First-principles data

r2SCAN gives the H(i) defect in CeRhAuSi (Cmcm) a binding energy of an extra hydrogen atom to the host lattice of 0.09 eV, a V(host + one H atom) − V(host) of 0.8 Å3 and a change in total magnetic moment of the cell on adding one H atom of 0.02 Bohr magnetons.
r2SCAN+rVV10 predicts that AgCdZnTe3 (C2/m) (remark: the magnetic order is undecided) has a maximum local moment m_max of 0.07 Bohr magnetons, a μ_0M_s of 0.01 T and an unsigned degree of spin polarisation at EF of 6 %.
DD-r2SCANH with spin-orbit coupling predicts that strontium orthovanadate (R-3m) has a lowest direct band-to-band transition energy minus band gap in DD-r2SCANH of 0.20 eV.
PBEsol gives Sc4Ta3C7 (R-3m) a B0 of 233 GPa.
vdW-DF-cx gives Ba4Cu3Si5 (R3) a volume per atom of 23.8 Å³/atom.
r2SCAN gives PrIr2B2 (Fddd) a crystallographic density Dx of 11.99 g/cm3, an energy above the convex hull of competing phases of -69 meV atom⁻¹ and an electronic DOS g(EF) of 0.40 per eV per atom.
r2SCAN predicts that K2Au3Te3 (R32) has a volume per atom of 35.6 Å³/atom.
r2SCAN predicts that MnCu3P2 (R-3m) has a maximum local moment m_max of 3.98 Bohr magnetons, a μ_0M_s of 0.00 T, an unsigned degree of spin polarisation at EF of 0.00 % and a lowest energy among non-FM spin configurations, referenced to FM of -24 meV per magnetic atom.